Calculated properties

Formula; Symmetry; System; Theory; Result
Pb3CdSnS5; R3m, no. 160; ε_[0001] = +0.5%, uniaxial; HSE06; "a-axis lattice constant 4.117 Å; unit-cell edge length c 50.78 Å; ρ 6.770 g/cm^3; mean nearest-neighbour (NN) spacing 2.891 Å; shortest Sn nearest-neighbour distance 2.897 Å; d_max from Sn to its first coordination shell 2.912 Å"
CaLi2; Fd-3m, no. 227; keeping the CaAl2 lattice; HSE06; calculated energy gap 0.00 eV